Crystal, Symmetry, Functional, Result
KNaPbHgCl6, "R3, #146", r2SCAN, density 3.900 g/cm^3; average nearest-neighbour interatomic distance 2.758 Å; cell length a 7.243 Å; c 19.19 Å; K–neighbour distance averaged over the 6 closest atoms 3.131 Å; Na–neighbour distance averaged over the 6 closest atoms 2.852 Å
copper aluminum oxide (CuAlO2), "I-42d, #122", BLYP, formation energy per atom -2.14 eV per atom